Crystal & Symmetry & Case & Method & Result \\
\hline
Nb2Ta2CN & P3m1 & -2% biaxial strain in the (11-20) plane & HSE12s+SOC & electronic density of states near the Fermi level (within about 0.2 eV) 0.296 states/eV per atom; total energy per atom referenced to zero strain 20.39 meV/atom; average in-plane stress (σ_xx + σ_yy)/2 (tensile > 0) -12.37 GPa \\
CsCl-type LiHg & Pm-3m & - & r2SCAN & electronic density of states near the Fermi level (within about 0.2 eV) 0.298 states/eV per atom; average Fermi velocity 12.27 10⁵ m/s \\